According to PBE, the manganese cobalt nickel antimonide Mn₂CoNiSb₂ in R3m (6 GPa) has a density of states within about 0.2 eV of the Fermi level of 0.336 states/eV per atom, a spin polarisation near the Fermi level of 98.92 % and a largest spin moment on one atom of 3.527 μB.

According to LAK, sederholmite (NiSe) (+2% (0001) biaxial strain) has a density of states within about 0.2 eV of the Fermi level of 0.623 states/eV per atom.